According to r2SCAN+SOC, a neutral vacant Zn site in tetragonal Cu3TaZn2 (P4/mmm) (periodic cell with 24 atoms) has a D(E) averaged from about 0.4 eV below to about 0.4 eV above E_F of 0.459 states/eV per atom.
At the mBEEF level, Pd substituting for Ag (12-fold site) in SrAg5Al7 (Imm2) (10% Pd) shows a D(E) averaged from about 0.4 eV below to about 0.4 eV above E_F of 0.259 states/eV per atom.
At the WC level, rhombohedral AlCu3Pt (R3m) shows a D(E) averaged from about 0.4 eV below to about 0.4 eV above E_F of 0.390 states/eV per atom.
According to LDA, Ni3In (Pm-3m) has a D(E) averaged from about 0.4 eV below to about 0.4 eV above E_F of 1.240 states/eV per atom, a DOS spin polarization near E_F of -19.45 % and a largest single-site spin moment (m_max) of 0.194 Bohr magnetons.
At the PBEsol level, Ni replacing Pt in cubic Fe3Pt (Pm-3n) (1 out of 8) shows a D(E) averaged from about 0.4 eV below to about 0.4 eV above E_F of 0.907 states/eV per atom, a DOS spin polarization near E_F of -42.57 %, a total magnetic moment per cell of 67.69 Bohr magnetons and a largest single-site spin moment (m_max) of 2.708 Bohr magnetons.
According to HISS, Te substituting for Se in Ti3Se2 (I4/mmm) (1 in 10) has a D(E) averaged from about 0.4 eV below to about 0.4 eV above E_F of 0.372 states/eV per atom.
At the rMS-RPBEl level, Hf replacing Sc in trigonal In4Pd2Sc3 (P3) (1 out of 9) shows a D(E) averaged from about 0.4 eV below to about 0.4 eV above E_F of 0.407 states/eV per atom.
At the PBEsol level, monoclinic AlBaGeZn2 (C2) shows a D(E) averaged from about 0.4 eV below to about 0.4 eV above E_F of 0.317 states/eV per atom.